Compound, Space group, Case, Theory, Remark, Result
"Hg-doped GaAs (F-43m, 6.25% of Ga sites substituted, 1.4×10²¹ cm⁻³)", -, "periodically repeated neutral dopants, lattice constants fixed at the undoped r2SCAN values, no SOC", r²SCAN, the same calculation in HSE06 missed its lab check, doping-induced increase in optical bandgap 0.455 eV
bare rutile SnO₂(110), -, "ordered monolayer of the sulfonic acid C18H38O3S (R-SO3H → RSO3* + H*, R = octadecyl, H* on a surface anion), molecules packed at 4.66 per nm², 2 to a cell", rev-vdW-DF2, not checked against measurements; sensitive to the slab's thickness; not every molecule is bonded to the surface, SAM formation energy per molecule vs the unfunctionalized surface and gas-phase precursor (negative if exothermic) -3.54 eV; reaction energy per unit area relative to the uncoated surface and gas-phase molecules (negative = favorable) -16.5 eV/nm²
In-Zn-O in the amorphous phase (In:Zn at. ratio 5:1), -, "O atom (bonded to 2 In and 2 Zn at 1.97 to 2.22 Å), quenched sample no. 4, free of defects", r²SCAN, such values missed their lab check; a learned potential made the glass, ¹⁷O quadrupole coupling constant (C_Q) 3.10 MHz; quadrupolar asymmetry parameter η_Q 0.84
gas-phase abstraction from Al(C₂H₅)₃ by atomic chlorine to form Al(C₂H₄)(C₂H₅)₂ and HCl, -, -, collision theory for hard spheres 5 Å across, "not checked against measurements; no saddle was found, and the real rate may be far lower; the pair may be trapped as a complex", "upper limit to log₁₀ k at 100 °C (high-pressure limit, k in cm³ molecule⁻¹ s⁻¹) -9.4; upper limit to log₁₀ k at 200 °C (high-pressure limit, k in cm³ molecule⁻¹ s⁻¹) -9.3; upper limit to log₁₀ k at 300 °C (high-pressure limit, k in cm³ molecule⁻¹ s⁻¹) -9.3; upper limit to log₁₀ k at 400 °C (high-pressure limit, k in cm³ molecule⁻¹ s⁻¹) -9.2"
hydroxylated (010) surface of β-Ga₂O₃ with OH densities of 5.8 nm⁻² (terminal) and 5.8 nm⁻² (bridging), -, "C atom (in C2H6GaO; bonded to 3 H and Ga) of the adsorbed product of the step O-GaMe2* + N2O → O-GaMe(OMe)* + N2 (earlier: GaMe3 binds at O-H and loses Me as CH4), coverage = 0.73/nm2", r2SCAN ΔSCF on r2SCAN+rVV10 geometries, not checked against measurements; the product may have lower forms, chemical shift ΔE_b of the C 1s core level relative to C with 3 H and one Ga as bonded neighbours in an isolated Ga(CH3)3 molecule 0.10 eV; initial-state C 1s CLS vs. C bonded to 3 H and Ga in gas-phase GaMe3 1.07 eV; final-state (screening) contribution to the C 1s core-level shift relative to C bonded to 3 H and Ga in gaseous GaMe3 -0.97 eV
ordered Hf₀.₅Zr₀.₅O₂, "Pc, #7", "substitutional carbon impurity at the oxygen site paired with an interstitial hydrogen atom, at an O site coordinated by 2 Hf and 1 Zr (mean distance 2.11 Å), magnetic moment 1 μB in charge state 0 and 0 μB in charge state -1, metastable configuration in charge state -1", HSE, one charge is never the lowest (negative U); such energies were too low in their lab check, vertical emission energy for radiative capture of an electron by the defect in charge state 0 1.70 eV; E_abs for electron photoemission to the conduction band from q = -1 (vertical) 3.95 eV
gaseous Pt(CO)3(py), -, name: tricarbonyl(pyridine)platinum, G0W0@ωB97X-D3(BJ)//ωB97X-D3(BJ), not checked against measurements, "electron binding energy of occupied level 13, numbered downward from the highest with degenerate levels taken together 15.6 eV; electron binding energy of occupied level 14, numbered downward from the highest with degenerate levels taken together 16.4 eV; electron binding energy of occupied level 15, numbered downward from the highest with degenerate levels taken together 16.7 eV; electron binding energy of occupied level 16, numbered downward from the highest with degenerate levels taken together 18.3 eV; electron binding energy of occupied level 17, numbered downward from the highest with degenerate levels taken together 18.6 eV; electron binding energy of occupied level 18, numbered downward from the highest with degenerate levels taken together 18.9 eV"
diffusion of Mn along the fcc Rh Σ5 (310)[001] symmetric tilt GB, -, -, GGA-PBEsol, the same calculation in r2SCAN missed its lab check, excess energy of Mn on a substitutional site over the most favorable Mn configuration there 0.00 eV; energy difference between the substitutional Mn–vacancy pair on Rh sites and the most stable state of Mn there 1.45 eV; energy of the Mn interstitial/interstitialcy relative to the lowest-energy Mn configuration there 0.45 eV
"In6 supported on trimethylsilylated α-cristobalite SiO₂(101) with OSiMe3 and OH surface densities of 2.4 and 2.4 nm⁻², respectively", -, "most stable configuration found, no reaction with the surface", GGA-PBEsol, the same calculation in r2SCAN+rVV10 missed its lab check; may include a change of the surface itself, cluster binding energy per atom with respect to atoms in vacuum (> 0 if bound) 1.75 eV; energy required to break up into separate 3- and 3-atom clusters on the surface 3.43 eV
single As vacancy near where HfO₂ meets the In-terminated (001) face of InAs, -, "interface 1 (HfO₂ on the upper cation-terminated (001) face of InAs), 1.9 Å into InAs, bonded to 4 In", HISS, one site in one model; shallow levels aren't counted, thermodynamically stable charge state for E_F at the InAs valence band maximum 3 e; thermodynamically stable charge state at E_F = E_CBM in InAs 1 e
"one In adatom on O/TiN(111) (θ_O = 1 ML, O on the sites of the next N layer)", -, -, r2SCAN+rVV10, this method missed its lab check on barriers; an idealized termination, hopping barrier along the easiest diffusion direction 0.056 eV
vapor-phase conversion of RhCl₃ to Rh((CH₃)₃CNH)Cl₂ by protonolysis with (CH₃)₃CNH₂ (byproduct HCl), -, -, PW6B95-D3(BJ)//ωB97X-D3(BJ), the same calculation in ωB97M-V missed its lab check on activation energies; the saddle lies below the separated products; a ground state's spin is unsure, singlet TS enthalpy relative to isolated reactants (T = 298 K) -30.7 kJ/mol